According to r2SCAN, interstitial H in amorphous InGaZnO4 of low density (5.24 g/cm³) (168-atom sample no. 8, Fermi level at the conduction band minimum, against ½H2) (remark: a learned potential made the glass; not checked against measurements; includes a lasting rearrangement of the glass) has an E$_{form}$ at the most stable site (OH beside 2 trapped e⁻, q = -1) of 0.22 eV.